First-principles data

[DFT-r2SCAN] Al3AsSb2 [P3m1], under 1 GPa pressure: lattice constant a = 4.233 Å, lattice constant c = 10.38 Å, density = 4.119 g/cm³, mean distance to the nearest neighbour = 2.554 Å, shortest distance from As to its first shell of neighbours = 2.455 Å, longest distance from As to its first shell of neighbours = 2.546 Å